Calculated properties

- SiH2CH3 adsorbed on Ru/Si-terminated CsCl-type RuSi(110) precovered with 6.2 CO per nm², 0.97 nm² surface supercell: rev-vdW-DF2 minimum adsorbate–surface Si–Ru distance 2.42 angstrom, shortest Si-Si bond length at the adsorbate/surface interface 2.86 angstrom, minimum adsorbate–surface H–Ru distance 1.78 angstrom, C–H bond distance in the adsorbate 1.10 angstrom, C–Si bond distance in the adsorbate 1.88 angstrom, maximum Si-H bond length within the adsorbate 1.67 angstrom